Computed values

| crystal | space group | case | functional | remark | result |
|---|---|---|---|---|---|
| alpha-Al2O3 | R-3c | Sb on Al's site, charge -1, spin 1/2, about C3 symmetry, nucleus: Al with 6 O at 1.85 to 2.00 Å, 4.63 Å from the atom with the most spin, mean of 3 alike | DD-PBE0 on HSE06 geometries | - | quadrupole coupling eQVzz/h of ²⁷Al 2.71 MHz; net spin on the atom (in its Voronoi cell) 0.002 electrons |
| 2H-aluminium nitride | - | point defect Si_N, charge +2, spin 3/2, about C3v symmetry, nucleus: Al with 4 N at 1.85 to 1.94 Å and 1 Al at 2.61 Å, 4.6 Å from the atom with the most spin, mean of 3 alike | r2SCAN on HSE06 geometries | the sign means little, as η is near 1 | quadrupole coupling eQVzz/h of ²⁷Al -7.81 MHz |